Simulation summary

ZnGa₂SnN₄ in I4̄2m | HSE | calculated smallest direct gap 1.90 eV